First-principles data

Crystal  Space group  Case  Method  Average distance from Si to its 9 nearest neighbors [angstrom]  Average distance from Ge to its 9 nearest neighbors [angstrom]
monoclinic ZrNbMo2SiGe  #6  1/1 superlattice  DFT-r2SCAN  2.664  2.700